Computed values

Calculations on the recoil ejection of Si from the surface of Si(100)-(2×1):Cl with one Cl per dimer Si atom (kick along the outward normal to the Si atom, which has 4 Si-Si bonds to the surface and lies 3.15 Å below the highest atom, 1.18 nm² cell at 0 K, one trajectory after a recoil of 13.44 eV) with r2SCAN molecular dynamics yield a greatest force pulling the Si back of 5.66 eV/Å, a rise of the Si at the greatest force of 0.72 Å, an angle of its flight from the normal (as the Si comes clear) of 57 degrees, a kinetic energy of its lateral motion (as the Si comes clear) of 0.57 eV, a kinetic energy of the slab (as the Si comes clear) of 1.98 eV and a largest displacement in the slab (as the Si comes clear) of 1.20 Å.